Calculated properties

Crystal  Space group  Functional  Aggregate compressional wave velocity V_P [km/s]  Polycrystalline transverse sound velocity [km/s]  Θ_D (elastic) [K]
Al1 As1 Ga1 In2 Sb3  Cm, #8  PET-OMAD-S+D3(BJ) (machine-learned potential)  3.875  2.029  220.3
Mo2Al3  C2/m  DFT-PBEsol  6.560  3.413  461.9
RbSr2Ca3  P4/mmm  DFT-PBEsol  3.032  1.711  154.2
B1 Ga2 P3  Imm2, #44  DFT-PBEsol  7.072  4.229  543.5
Ir1 Ni1 Pt2 Ta2 Zn2  C222, #21  DFT-HSE06  4.542  2.126  291.2
Sr2Zn2GeSn  P-6m2  DFT-PBEsol  4.053  2.438  272.6
copper selenophosphate  P-43m, #215  DFT-HSE06  4.290  2.194  266.0
Al1 Fe1 Mn2  F-43m, #216  PET-OMat-S (machine-learned potential)  6.089  3.767  544.8